Simulation summary

We ran PBEsol ΔSCF on r²SCAN+rVV10 geometries on a surface Hf atom (bonded to 6 O, and to O of the adsorbate; 1.1 Å below the adsorbate-free surface's top heavy atom) beside the adsorbed product of the step O-H* + Ti(OiPr)4 → O-Ti(OiPr)3* + iPrOH on hydroxylated (001) face of monoclinic-phase HfO2 bearing 7.6 bridging OH groups per square nanometer (surface coverage 0.95 nm⁻²) (remark: its lab check passed, but had no case like this; the product may have lower forms; less sure for a transition metal in a compound) and found that its Hf 4f7/2 relative binding energy (substrate line set to zero) is -0.13 eV.